Calculated properties

Compound & System & Theory & Remark & Removal energy at the easiest site found, with any ligands taken from the surface [eV] \\
\hline
Ge(111) with 1 ML on-top Cl (one per top Ge) and 7.2 O/nm² adsorbed & removal of one surface atom as GeCl(g), lateral cell area of 1.25 nm² & rev-vdW-DF2//r2SCAN+rVV10 & not checked against measurements; a rebuilt layer, which a real surface needn't reach; an upper bound & 4.22 \\